Formula; Space group; Case; Method; Remark; Result
cubic Mo; Im-3m; freestanding 1.12 nm (110) film, 5 atomic planes, ordered array of 7.1 Cl adatoms per nm² on the upper surface, at 300 K, current flow in the [1-1-1] direction, resolved by projecting onto atom-centered spheres; r2SCAN; the adsorbed atoms are so close that they probably repel and overlap; "share of the ballistic conductance (on the adsorbed Cl) 1.2 %; share of the ballistic conductance (layer 1 from the top) 24.0 %; share of the ballistic conductance (layer 2 from the top) 13.6 %; share of the ballistic conductance (layer 3 from the top) 15.7 %; share of the ballistic conductance (layer 4 from the top) 14.6 %; share of the ballistic conductance (layer 5 from the top) 31.1 %"
cubic Rh; Fm-3m; freestanding 3.04 nm (100) film, 16 monolayers, 300 K, transport along [011], projected onto atomic spheres; r2SCAN; -; "share of the ballistic conductance (layer 7 from the top) 6.2 %; share of the ballistic conductance (layer 8 from the top) 6.2 %"